Q: What does r2SCAN+rVV10 give for the Pnma PtSi(100)/Fd-3m HfMo2(100) interface?
A: The ideal work of separation is 4.61 J/m2, the minimum interfacial distance is 2.49 Å and the contact potential V_c is 1.26 eV.

Q: What does r2SCAN+rVV10 give for Fm-3m VN(100) on Fd-3m NdMg2(100)?
A: The ideal work of separation is 1.54 J/m2, the minimum interfacial distance is 2.23 Å and the contact potential V_c is 0.660 eV.

Task: estimate the r2SCAN+rVV10 result for the P4/nmm BaHfN2(001)/Fd-3m Ge(110) interface, lattice match 3.
Answer: ideal work of separation 0.921 J/m2, minimum interfacial distance 1.83 Å and interfacial dipole energy -2.67 eV

Q: What does r2SCAN+rVV10 give for the Fm-3m Co2FeAl(110)/Pmmn RuB2(110) interface, lattice match 3?
A: The ideal work of separation is 4.34 J/m2, the minimum interfacial distance is 1.99 Å and the contact potential V_c is -0.494 eV.